Calculated properties

- polar o-ZrO2 with 12.5% of the cations replaced by Ce, stress-free, one Zr28Ce4O64 SQS, homogeneous ferroelectric reversal along the tetragonal-mediated path: r2SCAN+rVV10 (remark: this method missed its lab check; real films switch at far lower fields) intrinsic coercive field from the path's steepest slope (forward) 7.2 MV/cm, intrinsic coercive field from the path's steepest slope (backward) 6.6 MV/cm
- amorphous Si3N4 with 4.3 NH2 and 4.3 NH per nm², reaction iPrOH → OiPr* + H* (by O-H scission, opening one of the surface's Si-N bonds; iPrOH = isopropanol), 1.16 nm² cell: optB88-vdW//r2SCAN+rVV10 (remark: not checked against measurements; its edge-sharing tetrahedra may be unusually reactive; one patch of a glass that a learned potential made; the slab has a lower form) reaction energy (from the separated reactants to the adsorbed products) -1.20 eV
- hexagonal close-packed titanium, after r2SCAN structural relaxation: r2SCAN + Boltzmann transport with a constant mean free path (remark: this method missed its lab check; the lattice has imaginary phonons at 295 K in one or more functionals; the bands' parts of the mean Hall coefficient nearly cancel, so unequal scattering could change even its sign) apparent carrier density from the size of the mean Hall coefficient at 295 K 5.61 ×10²² cm⁻³, Hall mobility at 295 K per nm of mean free path 0.933 cm²/(V s)
- gas-phase dissociative electron attachment e⁻ + In(CH2tBu)Cl2 → In(CH2tBu)Cl⁻ + Cl: r2SCAN-D4//ωB97X-D3(BJ) (remark: not checked against measurements) thermochemical threshold energy at 0 K 1.90 eV
- wurtzite GaN with 8.33% La on the cation sublattice, (0001) film, 0% biaxial strain, one Ga44La4N48 SQS: LDA (remark: not checked against measurements) static permittivity perpendicular to c (at fixed strain) 11.38, static permittivity along c (at fixed strain) 12.72
- solid SiH4, molecular crystal, space group P212121, 4 formula units per primitive cell, hypothetical packing copied from the Ge analogue: rev-vdW-DF2 (remark: this method missed its lab check on differences between like compounds; melting and decomposition are ignored; the crystal has an imaginary mode; this functional's sublimation energies depend on the pseudopotentials) log10 of the vapor pressure in Pa (-175 °C) 1.5, log10 of the vapor pressure in Pa (-125 °C) 4.9, log10 of the vapor pressure in Pa (25 °C) 8.0, sublimation temperature at a vapor pressure of 1 Torr 104 K
- SnF4(001) slab, reaction Sn* + 4 F* + H2(g) → Sn vacancy + SnHF3(g) + HF(g) at a top Sn atom (originally bonded to 6 F), simulation cell with a 1.65 nm² cross-section parallel to the surface: rev-vdW-DF2//r2SCAN+rVV10 (remark: r2SCAN+rVV10 missed its lab check on which materials etch) overall reaction energy per atom removed 3.35 eV
- amorphous MoO3 slab with a surface OH density of 4.1 per nm², modeling the native oxide on molybdenum, reaction [C2H3O2]* + Hf(NMe2)4 → NMe2* + [C2H3O2]Hf(NMe2)3* (Hf(NMe2)4 = tetrakis(dimethylamido)hafnium) at a full inhibitor layer of acetic acid (bound by AcOH + OH* → C2H3O2* + H2O; 4.1 per nm²), 1.46 nm² surface unit cell, gas-phase pressure of 10 Pa: transition-state theory on HSE06-D3(BJ)//r2SCAN+rVV10 (remark: not checked against measurements; a lower path may exist; a structure isn't fully relaxed; from a constrained structure, not a true saddle; includes a rearrangement of the surface; one patch of a glass that a learned potential made; the product can fall back, so it assumes a further step that takes 1 s; the reference layer relaxed to a lower form; with estimated vibrations) log10 of the net rate per site in s⁻¹, ignoring competing reactions (150 °C) -9.8, log10 of the net rate per site in s⁻¹, ignoring competing reactions (250 °C) -9.5, log10 of the net rate per site in s⁻¹, ignoring competing reactions (350 °C) -10.6
- perovskite YScO3, stress-free, space group Pnma, pseudocubic axes a ≤ b ≤ c: r2SCAN+rVV10 (remark: this method missed its lab check) soft-mode frequency along a 191 cm-1, soft-mode frequency along b 191 cm-1, soft-mode frequency along c 119 cm-1, soft-mode share of the ionic permittivity along a 0.27, soft-mode share of the ionic permittivity along b 0.27, soft-mode share of the ionic permittivity along c 0.68
- cyclic adsorbate CH(SiCl3)CHCHCHCH on the silicon-terminated (011) facet of RhSi (MnP-type phase, lattice constants b < a < c): detailed balance with unit sticking on rev-vdW-DF2 (remark: this method missed its lab check on binding energies) log10 of the desorption rate constant in s⁻¹ (200 °C) 1.5, log10 of the desorption rate constant in s⁻¹ (300 °C) 4.6, log10 of the desorption rate constant in s⁻¹ (400 °C) 6.7
- Lu-doped polar orthorhombic HfO2 (Pca2₁) with Lu on 18.8% of cation sites and charge-compensating vacancies on 4.69% of O sites, cell and ions relaxed to zero stress, single Hf26Lu6O61 SQS cell, single-domain state, 1 along the long axis, 3 along P measured from the fluorite phase: HSE06 (remark: not checked against measurements; the polar phase is strongly distorted; a more distorted form of the stress-free polar phase is lower) piezoelectric constant d33 0.5 pm/V, piezoelectric constant d31 2.2 pm/V, piezoelectric constant d32 -1.2 pm/V, piezoelectric constant d15 5.4 pm/V, piezoelectric constant d24 11.7 pm/V, piezoelectric constant d33,f of a clamped film (along c) 0.60 pm/V
- non-crystalline TiO2 with 4.1 surface OH groups per square nanometer, H2 adsorbed on a full inhibitor layer of ethanol (bound by EtOH + OH* → C2H5O* + H2O; 4.1 per nm²), cell footprint 1.46 nm²: r2SCAN+rVV10 (remark: one patch of a glass that a learned potential made) shortest distance from the molecule's H to the surface's Ti 3.34 Å, net Bader charge of the adsorbed molecule 0.00 e
- gaseous YCl3(CO)⁻, doublet, anion of: carbonyltrichloroyttrium: ωB97X-D3(BJ) largest Cl-Y-Cl angle 113 degrees
- wurtzite BaO, stress σ = 0: PBEsol (remark: not checked against measurements; the wurtzite cell's phonons weren't tested) energy relative to the rock-salt phase 55.8 meV per formula unit
- transition state for the gas-phase protolysis reaction Rh(CH2CHCH2)3 + HI → Rh(CH2CHCH2)2I + CH3CHCH2, singlet pathway: ωB97X-D3(BJ) H-C distance (forming bond) 1.49 Å, H-C Mayer bond order (forming bond) 0.30
- HBr adsorbed on TiN(111) whose next N layer is made up entirely of O, with one H per three O, attached to O, coverage 1.08 per nm², reacted: split into Br (unbound) and H (on O), 1 Br-H bond opened: r2SCAN+rVV10 (remark: not checked against measurements; an idealized termination; other products may be lower) reactive adsorption energy from the gas (negative if exothermic) -0.73 eV